Simulation summary

Calculations on tetragonal LiAg2SO4F [P-42m, tetragonal] with HSE03+SOC (remark: doubtful: the cell and its end members may not have kept one structure) yield an Ag3SO4F–Li3SO4F mixing energy (P-43m endmembers as reference) of 26.84 meV atom⁻¹.